Calculated properties

Compound, Case, Functional, Remark, Co 4s character of the added electron's orbital in the geometry-optimised anion [%], I 5p character of the added electron's orbital in the geometry-optimised anion [%], Share of the attached electron's orbital in the relaxed anion not accounted for by the isolated atoms' occupied shells [%], √⟨r²⟩ of the excess-electron orbital at the anion's equilibrium structure [Å]
gaseous CoI, name: cobalt monoiodide, ωB97M-V//ωB97X-D3(BJ), a ground state's spin is unsure, 68, 15, 14, 2.3